Computed values

tetragonal Ga1 Ni5 Se2 (I4/mmm)
functional: LDA (VWN)
calculated band gap Eg: 0.00 eV

orthorhombic C2 Co5 Ga1 (Immm), biaxially strained by +1% in the (001) plane
functional: PBEsol
first-shell C bond distance (max.): 2.110 angstrom
lattice strain perpendicular to the (001) planes: -1.240 %

tetragonal Cu2 Sc1 Si2 (I4/mmm), external pressure of 16 GPa
functional: MACE-MPA-0 (machine-learned potential)
average volume per atom: 13.4 Å^3/atom

rhombohedral C5 Mo2 W1 Zr2 (R3m)
functional: vdW-DF-cx
calculated band gap Eg: 0.00 eV